Computed values

| formula | symmetry | case | functional | remark | result |
|---|---|---|---|---|---|
| bridgmanite (MgSiO3) | Pnma | Ta substituting for Mg, 1 in 8 | HSE06 | doubtful: it includes the strain energy of another functional's geometry | ΔE_sub 8.46 eV |
| BaFeNiO₈P₂ | R3 | - | PBEsol | - | net magnetization 0.46 μ_B/atom |
| BiTeO4 | C2 | Sn substituting for Bi (site 3 of 3), 1 in 4 | PBEsol | - | theoretical maximum bandgap in the neighbourhood of the Fermi energy 0.958 eV; theoretical gap between the highest occupied and lowest unoccupied levels 0.158 eV |
| Al₄NiPt₂Ru | I4/mmm | neutral Ru on the Ni site, 32-atom cell | HSE06 | - | density of electronic states g(E) within roughly 0.4 eV on either side of the Fermi level 0.216 states/eV per atom |
| tetradymite-type Bi2Te2Se | R-3m | Ir substituting for Bi, 1 in 14 | HSE06 | doubtful: it includes the strain energy of another functional's geometry | ΔE_sub 0.42 eV |
| CaSnO3 | R-3 | - | r2SCAN | - | E_f -2.49 eV atom⁻¹ |
| Br₆CaLi₂Mg | R3 | - | HSE06 | - | theoretical band gap 5.62 eV |
| Fe₈MgTa₃ | Cm | neutral O in an interstitial position, 36-atom cell, from the pure elements | r2SCAN | - | formation energy E_f -1.37 eV |
| Se₄Te₂Zr₃ | C2/m | sheet, 1 layer | PET-MAD-S 1.6 (machine-learned potential) | doubtful: it includes the strain energy of another functional's geometry | E_f -1.39 eV atom⁻¹ |
| Rh₂Ta₃V₃(10-10) slab | R32 | 4.0 Å film | HSE06 | - | work function Φ 4.06 eV |
| Mn2Ni3Ge | R-3m | neutral Ni-on-Ge antisite, 24-atom cell, from the pure elements | PBEsol | - | formation energy E_f 1.07 eV |
| Zn5Se3Te2 | R3m | (11-20) surface, 6.2 Å film | r2SCAN | - | valence band maximum below the vacuum level 5.71 eV |